DFT results

Compound	Space group	Method	Remark	Result	experimental value
tetragonal Li₈N₂Se	I4₁md	GW (G₀W₀@r²SCAN)	-	computed direct band gap 3.60 eV; quasiparticle residue at the top of the valence band 0.75; quasiparticle residue at the bottom of the conduction band 0.80; computed SOC-corrected band gap 3.59 eV; computed direct band gap with SOC 3.59 eV	-
Nb3Se5Cl7	P21/m	HSE06	-	computed direct band gap 2.04 eV; computed SOC-corrected band gap 2.00 eV	band gap 1.49 eV (monoclinic, 300 K)
triclinic C₆H₁₂FeN₈O₈	P1̄	r²SCAN+rVV10	-	computed direct band gap 1.51 eV	-
monoclinic Ag₂TcCl₄F₂	C2/m	HSE06	-	computed direct band gap 2.73 eV	-
C7H14ClN10O6Sm	P-1	r²SCAN+rVV10	4f levels left out	computed direct band gap 4.25 eV	-
monoclinic CuAuI₂	Pm	HSE06	-	computed direct band gap 1.09 eV; computed SOC-corrected band gap 1.00 eV; computed direct band gap with SOC 1.00 eV	-
trigonal ZnRe₂O₈	P3̄m1	r²SCAN+rVV10	-	computed direct band gap 4.52 eV; computed SOC-corrected band gap 4.40 eV	-
RbH4Cl	Pmmn	HSE06	-	computed direct band gap 6.58 eV; computed SOC-corrected band gap 6.52 eV	-
monoclinic SrAt₂·2H₂O	C2/c	HSE06	-	computed direct band gap 3.09 eV; computed SOC-corrected band gap 2.24 eV; computed direct band gap with SOC 2.37 eV	-
orthorhombic GaAlTe₂	Pnma	r²SCAN+rVV10	-	computed direct band gap 1.45 eV; computed SOC-corrected band gap 1.13 eV	-
orthorhombic AlBS₃	Cmc2₁	HSE06	-	computed direct band gap 3.21 eV; computed SOC-corrected band gap 3.20 eV	-
monoclinic Ti(HAsO₄)₂·H₂O	P2₁/c	HSE06	-	computed direct band gap 5.02 eV; computed SOC-corrected band gap 4.98 eV	-
Mn4P6N12S	I-43m	HSE06	-	computed direct band gap 5.05 eV	-
orthorhombic K₂MgCuH₅	Cmc2₁	HSE06	-	computed direct band gap 3.80 eV; computed SOC-corrected band gap 3.42 eV	-
Tl5US5	C2/m	HSE06	-	computed direct band gap 2.10 eV	-
K4PuF10	C2/m	r²SCAN+U	-	computed direct band gap 1.90 eV; computed SOC-corrected band gap 1.72 eV	-
triclinic Cs₂AcPu₂O₇	P1	HSE06	-	computed direct band gap 2.53 eV	-
SrH2BrF8	P-1	HSE06	-	computed direct band gap 2.26 eV	-
Ca3AlP3	Pnma	HSE06	-	computed direct band gap 1.56 eV; computed SOC-corrected band gap 1.56 eV	-
monoclinic Dy₂HoIn₃Te₆	C2/m	HSE06	4f levels left out	computed direct band gap 0.89 eV	-
rhombohedral Tb(HCO₂)₃	R3m	HSE06	4f levels left out	computed direct band gap 5.89 eV	-
monoclinic ZnC₄N₂H₄I₂	P2₁/m	HSE06	-	computed direct band gap 2.70 eV; computed SOC-corrected band gap 2.54 eV; computed direct band gap with SOC 2.55 eV	-
Cd4Al6PoO12	I-43m	HSE06	-	computed direct band gap 3.34 eV; computed SOC-corrected band gap 2.87 eV; computed direct band gap with SOC 2.87 eV	-
trigonal CaCuMgF₆	P3̄1c	HSE06	-	computed direct band gap 4.49 eV	-